First-principles data

According to r2SCAN+rVV10 and r2SCAN, cubic perovskite ZrBaS3 has an effective longitudinal optical phonon frequency of 36 meV.

According to r2SCAN+rVV10 and r2SCAN, triclinic Ag2SrSiSe3S [#1] has an effective longitudinal optical phonon frequency of 19 meV.

According to r²SCAN, rhombohedral Cu3TeS3Cl [#160] has an effective longitudinal optical phonon frequency of 20 meV.

According to r²SCAN, GaAlP2 [R3m] has an effective longitudinal optical phonon frequency of 54 meV.